Calculated properties

Formula  Space group  System  Theory  Remark  Change of the net moment by a vacancy [μB]
LTT NiLa$_{2}$O$_{4}$  -  neutral oxygen monovacancy  r²SCAN+U  -  0.00
CuRh$_{2}$Sr$_{2}$  Immm, orthorhombic  neutral strontium monovacancy  DFT (r2SCAN)  -  0.01
ThCu$_{2}$Na$_{2}$Se$_{4}$  C2/m, monoclinic  neutral copper monovacancy  DFT (r2SCAN)  -  0.00
Ca2GeO4  Pnma  neutral O vacancy  DFT (r2SCAN)  -  0.00
PdV2O6  P-1  neutral O vacancy  DFT (r2SCAN)  -  0.00
CaMnSnO4  Pnma  neutral O vacancy  r²SCAN+U  -  0.00
Ta$_{2}$FeO$_{6}$  P4$_{2}$/mnm, tetragonal  neutral oxygen monovacancy  DFT (r2SCAN)  -  -2
Fe3Ni3Pt2  Pmmm  neutral Ni vacancy  DFT (r2SCAN)  -  -0.52
GaY$_{3}$N  Pm$\bar{3}$m, cubic  neutral nitrogen monovacancy  DFT-PBEsol  -  0.00
Cu$_{2}$YTe$_{3}$  C2/m, monoclinic  neutral copper monovacancy  r²SCAN+rVV10  -  0.00
Zn$_{2}$CdO$_{3}$  Cmc2$_{1}$, orthorhombic  neutral oxygen monovacancy  DFT (r2SCAN)  -  0.00
Ag2BeSiTe4  I-4  neutral Si vacancy  DFT (r2SCAN)  -  0.00
IrBa$_{2}$O$_{5}$  Pnma, orthorhombic  neutral oxygen monovacancy  DFT (r2SCAN)  -  0.00
AgLaOSe  P4/nmm, tetragonal  neutral lanthanum monovacancy  DFT (r2SCAN)  -  0.00
ScGdO$_{3}$  P6$_{3}$cm, hexagonal  neutral gadolinium monovacancy  DFT (r2SCAN)  -  6
TiSc$_{4}$N$_{5}$  I4/mmm, tetragonal  neutral nitrogen monovacancy  DFT (r2SCAN)  -  0.00
Zn$_{4}$Rh$_{2}$Pr  I4/mmm, tetragonal  neutral zinc monovacancy  DFT (r2SCAN)  4f moments left out  0.00
Cd4TeS3  I-42m  neutral S vacancy  r²SCAN+rVV10  -  0.00
benitoite-type BaSi$_{4}$O$_{9}$  -  neutral silicon monovacancy  DFT (r2SCAN)  -  0.00
Nb$_{3}$FeBi$_{6}$O$_{18}$  P1, triclinic  neutral oxygen monovacancy  DFT (r2SCAN)  -  0.64
Pd$_{2}$W  Immm, orthorhombic  neutral palladium monovacancy  DFT (r2SCAN)  -  0.00
NbTiN$_{2}$  P6$_{3}$/mmc, hexagonal  neutral nitrogen monovacancy  DFT (r2SCAN)  -  0.02
TlSe-type InTlTe$_{2}$  -  neutral indium monovacancy  DFT (r2SCAN)  -  0.72
Sn$_{2}$Ti$_{5}$N$_{3}$  R$\bar{3}$m, rhombohedral  neutral nitrogen monovacancy  DFT (r2SCAN)  -  0.00
K5ScO4  Pmmn  neutral O vacancy  DFT (r2SCAN)  -  0.00
Gd3MgN  Pm-3m  neutral N vacancy  r²SCAN+rVV10  -  3.46
InYS$_{3}$  Pnma, orthorhombic  neutral indium monovacancy  DFT (r2SCAN)  -  0.99
InPrO$_{3}$  Pnma, orthorhombic  neutral oxygen monovacancy  DFT (r2SCAN)  4f moments left out  0.00
ZrLi$_{2}$N$_{2}$  P$\bar{3}$m1, trigonal  neutral nitrogen monovacancy  DFT (r2SCAN)  -  0.00
AgCu2AsTe4  I-42m  neutral Te vacancy  DFT (r2SCAN)  -  0.00
IrMg$_{2}$CuO$_{6}$  P1, triclinic  neutral oxygen monovacancy  DFT (r2SCAN)  -  0.66
HfRhSr$_{2}$O$_{6}$  C2/m, monoclinic  neutral oxygen monovacancy  DFT (r2SCAN)  -  -2.02